Calculated properties

Calculations on a single gas-phase pair of neutral C and Kr atoms (lowest electronic state found, positive if the Kr end is positive) with scalar-relativistic r2SCAN yield a dipole moment at a separation of 0.9 Å of 2.26 D, a dipole moment at a separation of 1 Å of 2.89 D, a dipole moment at a separation of 1.1 Å of 3.45 D, a dipole moment at a separation of 1.2 Å of 3.88 D, a dipole moment at a separation of 1.3 Å of 4.14 D and a dipole moment at a separation of 1.4 Å of 4.25 D.
Calculations on the reaction Si3H8* → SiH3SiHSiH3* + H* on Ru/Si-terminated CsCl-type RuSi(110) precovered with 1.2 dmbd per nm² (1.7 nm² cell, dmbd: 2,3-dimethylbutadiene) with rev-vdW-DF2 (remark: the surface itself rearranges) yield a d(Si–H) at the transition state for the bond being cleaved of 2.28 Å, an imaginary frequency of the transition state (magnitude, rigid slab) of 124 cm^-1, a net adsorbate charge at the transition state from Bader analysis of 0.10 e and a ZPE correction to E$_{a}$,fwd of -0.05 eV.
Calculations on an O atom (bonded to H and C, and to Al of the surface; donating an H bond to O) of intact adsorbed acetylacetone (enol) on pristine Al(111) (coverage 0.91 per nm²) with RPBE ΔSCF on r2SCAN+rVV10 geometries (remark: not checked against measurements) yield a core-level O 1s binding-energy shift (relative to O bonded to H and C in gaseous Hacac, after adding the adsorbate-free surface's work function) of -1.67 eV.
With DD-PBE0, we obtain for a substitutional nitrogen impurity (N_O) in an amorphous oxide of In and Ga in the atomic ratio 1:5 (at an O site originally bonded to Ga at 1.82 Å, Ga at 1.85 Å, In at 2.13 Å) (remark: a learned potential made the glass; not checked against measurements, and a related check on crystals missed; one site in one model) a reaction energy for filling the oxygen vacancy with ½N$_{2}$ (charge state 0 → -1, Fermi level at the CBM, negative if favorable) of -1.08 eV and a reaction energy for filling the oxygen vacancy with ½N$_{2}$ (charge state +2 → -1, Fermi level at the CBM, negative if favorable) of -3.92 eV.
With PBEsol, we obtain for cleavage fracture on a (0001) plane decorated with Ru_Co substitutional defects in Co [P6$_{3}$/mmc] (4.78 Ru per nm² or 1 per 4 primitive cells of the plane, neutral cell, cut between atomic planes 1.98 Å apart) a largest magnetic moment on any atom after rigid separation by 0.25 Å of 1.76 μ_B, a largest magnetic moment on any atom after rigid separation by 0.45 Å of 1.78 μ_B, a largest magnetic moment on any atom after rigid separation by 0.54 Å of 1.78 μ_B, a largest magnetic moment on any atom after rigid separation by 0.65 Å of 1.79 μ_B, a largest magnetic moment on any atom after rigid separation by 0.9 Å of 1.79 μ_B and a largest magnetic moment on any atom after rigid separation by 1.4 Å of 1.79 μ_B.
Calculations on interstitial Na in Si2ON2 [Cmc21] with r2SCAN with HSE06 band edges (remark: a lower state may be missing; the carriers may be the host's own; a further charge may be stable) yield a stable dopant charge state q (the only one) of 1 e.
With ωB97M-V/SMD//B3LYP-D4, we obtain for the aqueous Si(OSiH$_{3}$)$_{2}$F-OSiH$_{3}$ + NH$_{3}$ reaction (Si–O cleavage, SiO$_{2}$ cluster model) (3 further explicit waters, etchant at 1 mol/L, associative path) (remark: this method missed its lab check) a largest free energy barrier at 25 °C measured from the reactants or any preceding minimum of 78.5 kJ/mol, a log10 of the per-bond transition state theory rate in s⁻¹ at 25 °C in 1 M etchant of -1.0 and a log_10 of the per-bond second-order Eyring rate constant (M⁻¹ s⁻¹) at 25 °C in the dilute limit of -1.0.
With optB88-vdW//rev-vdW-DF2, we obtain for the reaction Ru(EtCp)(dmpd)* → Ru(cyclo[C(CHCH3)CHCHCHCH])(dmpd)* + H* on Ru(0001) precovered with 0.6 dmpd per nm² (1.59 nm² cell, dmpd: 2,4-dimethylpentadienyl) (remark: the same calculation in rev-vdW-DF2 missed its lab check on clean surfaces' barriers; any barrier to entering the layer is left out) an E$_{TS}$ − E(gas-phase reactant) of -0.85 eV.
With r2SCAN-D4//ωB97X-D3(BJ), we obtain for the gas-phase dissociative ionization e⁻ + GeF3(OH) → GeF2(OH)⁺ + F + 2 e⁻ (remark: not checked against measurements) a 0 K thermochemical limit for the reaction of 14.54 eV.
Calculations on gaseous TaCl3 (name: tantalum trichloride) with r2SCAN-D4//ωB97X-D3(BJ) (remark: a ground state's spin is unsure) yield an E(triplet) − E(singlet) of 0.03 eV.
With r2SCAN ΔSCF, we obtain for an O atom (neighbours Zn at 1.88 Å (which has 4 O), In at 2.13 Å (5 O), In at 2.26 Å (6 O), In at 2.48 Å (6 O)) in amorphous indium gallium zinc oxide with an atomic ratio of In:Ga:Zn = 1:1:2 (defect-free, quenched sample 2) (remark: not checked against measurements; a learned potential made the glass) an E$_{B}$(O 1s) − ⟨E$_{B}$(O 1s, defect-free film)⟩ of -0.45 eV.
With HSE06 (relaxed in HSE06), we obtain for self-trapped holes (a peroxide at charge +2) in amorphous In-Ga-Zn oxide (In:Ga:Zn = 2:1:2) (on atoms within a few Å of an O site at the top of the valence band, originally bonded to Ga at 1.90 Å, Zn at 1.94 Å, Zn at 2.04 Å, In at 2.11 Å) (remark: a learned potential made the glass; not checked against measurements, and a related check on crystals missed; one site in one model; includes a lasting rearrangement of the glass) an effective electron–electron correlation energy U of -0.49 eV.
Calculations on Ti(N(CH3)2)3Cp adsorbed on N/Ti-terminated TiN(100) with detailed balance with unit sticking on rev-vdW-DF2 (remark: this method missed its lab check on binding energies) yield a lg(k$_{des}$/s⁻¹) at T = 200 °C of 10.6, a lg(k$_{des}$/s⁻¹) at T = 300 °C of 12.1 and a lg(k$_{des}$/s⁻¹) at T = 400 °C of 13.1.
Calculations on the gas-phase dissociative ionization e⁻ + SnEtCl2 → SnCl2 + C2H5⁺ + 2 e⁻ with B2GP-PLYP-D3(BJ)//ωB97X-D3(BJ) (remark: not checked against measurements) yield a 0 K thermochemical limit for the reaction of 8.89 eV.
Calculations on RuH(PF$_{3}$)(g) dissociating to RuH(g) and PF$_{3}$(g) with B2GP-PLYP-D3(BJ)//ωB97X-D3(BJ) (remark: not checked against measurements) yield a bond cleavage energy at 0 K of 2.24 eV.
Calculations on the Cu monomer on W(110) with a quarter of the first-layer atoms replaced by Pb with RPBE (remark: not checked against measurements; the added element's arrangement is assumed) yield a lowest hopping diffusion barrier of 0.714 eV.
Calculations on a C atom (in a molecule with no bond to the surface; bonded to H and 2 C; one of 5 alike) of intact adsorbed SiPh(OMe)3 on amorphous SiO2 with 4.1 OH per nm² (coverage 0.69 per nm²) with r2SCAN on r2SCAN+rVV10 geometries (remark: one small patch, and a learned potential made the glass; the surface is metastable, as it has a lower form) yield a ground-state Bader charge of C of 0.18 e, a q$_{Bader}$(C) with the core hole (hole charge included) of -1.21 e, a Bader electron gain ΔN of the adsorbate in response to core ionization (overestimates the transferred charge) of 0.06 and a full span of initial-state C 1s XPS shifts within the set of like atoms (highest − lowest) of 0.24 eV.
With r2SCAN, we obtain for SiC [P6$_{3}$mc] (4H polytype, in biaxial tension in (11-20), equal strains in the plane, free along its normal) an out-of-plane strain at 0.8% biaxial strain of -0.2 %, an out-of-plane strain at 2% biaxial strain of -0.5 %, an out-of-plane strain at 4% biaxial strain of -0.9 %, an out-of-plane strain at 6% biaxial strain of -1.2 %, an out-of-plane strain at 8% biaxial strain of -1.3 % and an out-of-plane strain at 10% biaxial strain of -1.4 %.
Calculations on the reaction O3* → O2* + O* on Rh(111) precovered with 6.0 O per nm² (1.01 nm² cell) with harmonic transition-state theory on optB88-vdW//rev-vdW-DF2 (remark: the same calculation in rev-vdW-DF2 missed its lab check on clean surfaces' barriers) yield a base-10 logarithm of the per-site reverse rate constant in s⁻¹ at 300 °C and unit coverages of -4.3 and a log10 of the reactive sticking coefficient at 300 °C, neglecting site blocking by the layer of 0.0.
Calculations on a silicon interstitial defect in AlN (in the lowest form on its migration path) with HSE06 (remark: depends on the cell's size; a rival form or path lies close; not checked against measurements) yield a V$_{rel}$ (q = +4, E$_{F}$ = VBM) of 6.9 Å3 and a defect relaxation volume in charge state +4 at E$_{F}$ = E$_{CBM}$ of 34.9 Å3.
With r2SCAN, we obtain for oxygen vacancy in amorphous mixed In–Ga oxide, metal ratio In:Ga = 1:1 (mean over sites, Fermi level at the conduction band minimum, against ½O2) (remark: a learned potential made the glass; not checked against measurements) an E$_{f}$ (q = +2) of 2.88 eV.
Calculations on the hcp Ru(0001) / B20 RhSi(001) junction (listed from the bottom up, matched at 14:4 surface cells, strained by up to 0.5%, each crystal's close-packed rows turned from the last one's by 9°) with r2SCAN + Landauer transport (remark: this method missed its lab check on sharp joins of pure metals; an idealized interface; may not be converged; sensitive to the cell, as the crystal has few channels) yield a Sharvin-corrected specific resistance of 23.5 fΩ m², a mean electron reflectance for upward incidence from the lower Ru of 98.0 %, a R̄ (incident from the upper RhSi) of 64.1 % and a ballistic Landauer conductance per unit area of 0.03450 ×10¹⁵ S/m².
Calculations on an ordered monolayer of the phosphonic acid C4H11O3P (R-PO(OH)2 → RPO3H* + ½ H2, R = butyl) on pristine Cu(111) with optB88-vdW on rev-vdW-DF2 geometries (remark: this kind of calculation missed its lab check) yield a most favourable monolayer density in terms of energy per molecule (of 3.64, 4.55 and 5.21) of 4.55 molecules/nm².
Calculations on a single Cl-for-O substitution in an amorphous oxide with cation composition In:Ga:Zn = 2:3:1 (at an O site originally bonded to Ga at 1.83 Å, In at 2.01 Å, In at 2.33 Å) with HISS (remark: a learned potential made the glass; not checked against measurements; one site in one model; the ion has left its site, so it's more like an interstitial near a neutral vacancy) yield a (+/-) level's depth below the conduction band minimum of 0.20 eV.